DFT results

cubic NPtSc3 [Pm-3m] was studied in r2SCAN, where its CIELAB lightness L* equals 67, its CIE 1976 a* coordinate equals -1, its b* equals 0.00 and its C* (CIELAB color) equals 1.

tetragonal BaMg3Sr2 [P4/mmm] was studied in r2SCAN, where its plasma frequency equals 3.73 eV, its rms band velocity at the Fermi level equals 5.03 ×10⁵ m/s, its ρλ equals 20.0 ×10⁻¹⁶ Ω m², its lowest Drude plasma frequency equals 3.34 eV, its ħω_p (max) equals 3.91 eV and its ρλ along the most favorable axis equals 17.9 ×10⁻¹⁶ Ω m².

Within r2SCAN, Li4FeSbPo2O12 [P1] is found to have a net spin moment of 0.00 μB per atom.

trigonal AgCl6Mn2 [P-31m] was studied in r2SCAN+U, where its reflectance dip wavelength equals 740 nm and its R at the reflectance dip equals 2 %.

Zr2ZnIn3 [Cmmm] was studied in r2SCAN, where its plasma frequency equals 4.23 eV, its rms band velocity at the Fermi level equals 5.91 ×10⁵ m/s, its ρλ equals 16.7 ×10⁻¹⁶ Ω m², its lowest Drude plasma frequency equals 3.58 eV, its ħω_p (max) equals 4.89 eV and its ρλ along the most favorable axis equals 12.9 ×10⁻¹⁶ Ω m².

Within r2SCAN, orthorhombic Cu3Sc2 [Cmce] is found to have an unscreened free-carrier plasma energy ħω_p of 3.32 eV, a minimum unscreened plasma energy over polarizations of 2.87 eV, a first (lowest) plasmon energy of 12.97 eV, a localised surface plasmon Q factor (−ε1/ε2) for 633 nm light of 0.70, an αs (opaque sample) of 37 % and a daylight transmission at 10 nm thickness of 39 %.

hexagonal BiC2Y3 [P6_3/mmc] was studied in r2SCAN, where its volume per atom equals 21.1 Å^3/atom.

YNiAl [Pnma] was studied in r2SCAN, where its absorption cross section per particle volume (C_abs/V) for a small sphere immersed in water, 400 to 700 nm equals 18 μm²/μm³ and its absorption cross section per particle volume (C_abs/V) for a small sphere immersed in water, 700 to 1350 nm equals 4.7 μm²/μm³.

Within r2SCAN+rVV10, monoclinic C16H16N6 [P2_1/c] is found to have an electron effective mass for density of states calculations of 4.2 m_0, an effective density of states in the conduction band at 300 K of 2.1e+20 cm⁻³, an energy distance from the lowest conduction band to the next of 0.00 eV, a hole effective mass of 4.0 m_0, a hole DOS mass mdh of 7.4 m_0 and an effective density of states in the valence band at 300 K of 5e+20 cm⁻³.

Within r2SCAN, La2Cu3In [Fmmm] is found to have a mean Bader basin volume V_Bader of La of 23.9 Å3, a mean Bader basin volume V_Bader of Cu of 21.0 Å3 and a mean Bader basin volume V_Bader of In of 28.5 Å3.

Within r2SCAN, MgGe2O5 [C2/c] is found to have an effective mass of electrons of 0.33 m_0.

Within r2SCAN+U, tetragonal Ca3Cl2Cu2O4 [I4/mmm] is found to have a formation energy per atom of -2.26 eV per atom.